First-principles data

Task: estimate the DFT (r2SCAN) result for K2NiF4-type Ba2RuO4 (metal: Li).
Answer: reduction limit against Li 2.03 V and capacity for Li of the first step of reduction 41 mAh/g